1. amorphous indium-zinc oxide (1:2 In:Zn), Zn atom (neighbours O at 1.90, 1.91 and 1.96 Å; H at 1.71 Å; nearest metal Zn at 2.88 Å; 1.71 Å from the defect) at an O vacancy holding one H (charge -1; as H on metal; the missing O was bonded to 3 In and 2 Zn; nearest metals In at 1.8 Å, Zn at 2.1 Å, In at 2.3 Å, In at 2.8 Å and Zn at 2.9 Å): HSE06 on r2SCAN geometries (remark: such values missed their lab check; a learned potential made the glass; it may ionize in a larger cell; metals trap two of the electrons, and in HSE06 such forms are almost never as stable as charge +1) electric quadrupole interaction constant C_Q(⁶⁷Zn) 14.5 MHz, EFG asymmetry parameter η 0.58
2. amorphous indium-zinc oxide (2:1 In:Zn), Zn atom (bonded to 4 O at 1.89 to 2.02 Å), quenched, defect-free, sample ID 4: HSE06 on r2SCAN geometries (remark: such values missed their lab check; a learned potential made the glass) electric quadrupole interaction constant C_Q(⁶⁷Zn) 21.8 MHz
3. amorphous Ga-Zn oxide (Ga:Zn = 1:1), Zn atom (bonded to 4 O at 1.93 to 2.00 Å), defect-free, quenched sample 8: HSE06 on r2SCAN geometries (remark: such values missed their lab check; a learned potential made the glass) electric quadrupole interaction constant C_Q(⁶⁷Zn) 16.9 MHz
4. amorphous phase of In-Ga-Zn-O with 3:1:1 cation stoichiometry, Zn atom (bonded to 4 O; 3.77 Å from the defect) at an O vacancy holding two H (charge +2; as one H on metal and a hydroxyl; the missing O was bonded to 1 In and 2 Ga; nearest metals Ga at 1.9 Å, Ga at 2.2 Å, In at 2.8 Å, In at 3.4 Å and In at 3.5 Å): LAK on r2SCAN geometries (remark: such values missed their lab check; a learned potential made the glass) electric quadrupole interaction constant C_Q(⁶⁷Zn) -20.3 MHz
5. amorphous In-Ga-Zn oxide (In:Ga:Zn = 2:3:1), Zn atom (bonded to 4 O at 1.86 to 2.05 Å), defect-free, quenched sample 5: r2SCAN (remark: such values missed their lab check; a learned potential made the glass) electric quadrupole interaction constant C_Q(⁶⁷Zn) 26.5 MHz, EFG asymmetry parameter η 0.67
6. amorphous gallium-zinc oxide (2:1 Ga:Zn), Zn atom (with a share of the trapped electrons; neighbours O at 1.89, 1.98 and 2.48 Å; nearest metal Ga at 2.30 Å; 4.29 Å from the defect) at an O vacancy holding one H (charge -1; as H on metal; the missing O was bonded to 3 Ga; nearest metals Ga at 1.5 Å, Ga at 2.0 Å, Zn at 2.7 Å, Ga at 2.8 Å and Zn at 3.4 Å): LAK on r2SCAN geometries (remark: such values missed their lab check; a learned potential made the glass; metals trap two of the electrons; the sign means little, as η is near 1) electric quadrupole interaction constant C_Q(⁶⁷Zn) 42.7 MHz, EFG asymmetry parameter η 0.99
7. amorphous gallium-zinc oxide (1:2 Ga:Zn), Zn atom (bonded to 4 O; 3.97 Å from the defect) at interstitial H (charge -1; as H on metal; nearest metals Ga at 1.5 Å, Ga at 2.6 Å, Zn at 2.9 Å, Zn at 3.0 Å and Ga at 3.1 Å): LAK on r2SCAN geometries (remark: such values missed their lab check; a learned potential made the glass; usually not the lowest form at this charge; includes a lasting rearrangement of the glass) electric quadrupole interaction constant C_Q(⁶⁷Zn) 35.9 MHz
8. amorphous In-Zn oxide (In:Zn = 5:1), Zn atom (bonded to 4 O; 2.39 Å from the defect) (the higher in coupling of 2 such) at interstitial H (charge -1; as a hydroxyl; nearest metals Zn at 2.4 Å, Zn at 2.4 Å, Zn at 2.5 Å, In at 2.5 Å and In at 3.1 Å): r2SCAN (remark: such values missed their lab check; a learned potential made the glass; metals trap two of the electrons, and in HSE06 such forms are almost never as stable as charge +1; includes a lasting rearrangement of the glass) electric quadrupole interaction constant C_Q(⁶⁷Zn) 35.1 MHz, EFG asymmetry parameter η 0.30